DFT results

Within DFT (r2SCAN), Sr2YIn3 in Cmmm is found to have a reflectance (λ = 450 nm) of 61 %, a reflectance (λ = 550 nm) of 63 %, a reflectance (λ = 633 nm) of 61 % and a reflectance (λ = 650 nm) of 60 %. Within DFT (r2SCAN), ThBC in P4122 is found to have an absolute value of eQV_zz/h at the boron nucleus of 2.13 MHz, a highest pure quadrupole resonance frequency of boron of 1.07 MHz, a V_zz at the C nucleus of -1.60 ×10²¹ V/m² and an asymmetry parameter η of the C EFG tensor of 0.38. Within DFT (r2SCAN), Zr3VCo8 in R3m is found to have a plasma frequency of 2.71 eV, a v_F,rms of 1.98 ×10⁵ m/s, a ρλ of 14.8 ×10⁻¹⁶ Ω m², a minimum plasma energy ħω_p of 2.71 eV, an ω_p,max of 2.72 eV and a resistivity–mean free path product along the best axis of 14.2 ×10⁻¹⁶ Ω m². Within DFT (r2SCAN), HoWO4Br in P-1 (remark: 4f levels left out) is found to have an E_above_hull of 0.0 meV/atom, a density ρ of 6.61 g/cm^3 and a heat of formation with spin-orbit effects included of -2.741 eV per atom. Within r2SCAN+rVV10, Sr2HgP2 in Cmc21 is found to have a calculated direct gap E_g,dir with spin-orbit coupling included of 0.72 eV. Within DFT (r2SCAN), CePtSn in P-62m is found to have a volume magnetization μ_0M of 0.18 T and an electron spin polarisation at ε_F of 33 %. Na2Cu(SeO4)2 in P-1 was studied in DFT (r2SCAN), where its effective mass of holes at an angle of 7° to [110] equals 6.9 m_0 and its effective mass of holes at an angle of 6° to [1−10] equals 12 m_0. Ca3Fe2N4 in Imm2 was studied in DFT (r2SCAN), where its E(VB) − E(VB−1) in the spin channel of the valence-band maximum equals 0.00 eV.